| compound | space group | case | theory | electron affinity (EA) [eV] |
|---|---|---|---|---|
| YAM (Y<sub>4</sub>Al<sub>2</sub>O<sub>9</sub>) | - | (011) surface plane, O-terminated, with O and Al beneath, from the bulk band edges | HSE06 | 1.1 |
| C<sub>12</sub>H<sub>10</sub>MgO<sub>5</sub>S(11-1) surface | C2/c | terminated by H (out of CH<sub>3</sub>), with H, half a layer of H, C, O, CO, CH<sub>2</sub> (out of CH<sub>3</sub>) and MgH<sub>3</sub> beneath, from the bulk band edges | r2SCAN+rVV10 | 1.7 |
| CdInSbTe(11-20) surface | R3m | CdInSbTe-terminated, with CdInSbTe beneath, from the bulk band edges | HSE06 | 4.3 |
| Cu2InAlSeS3 | P1 | (10-1) surface, ending in S over In, S and Al, from the bulk band edges | r²SCAN | 4.3 |
| Sr<sub>2</sub>In<sub>2</sub>O<sub>5</sub>(010) surface | C2/m | Sr<sub>2</sub>In<sub>2</sub>O<sub>5</sub>-terminated, with Sr<sub>2</sub>In<sub>2</sub>O<sub>5</sub> beneath, from the bulk band edges | HSE06 | 2.1 |
| SrCu(SeO<sub>3</sub>)<sub>2</sub>(201) surface | C2/c | terminated by half a layer of Sr, with SeO beneath, from the bulk band edges | HSE06 | 2.8 |
| ordered CuAlTe<sub>0.5</sub>S<sub>1.5</sub>(20-1) surface | C2 | Cu-terminated, with S beneath, from the bulk band edges | r²SCAN | 3.7 |
| Zn3BeO4 | Pmn21 | (110) surface, ending in BeO over ZnO, from the bulk band edges | r²SCAN | 4.4 |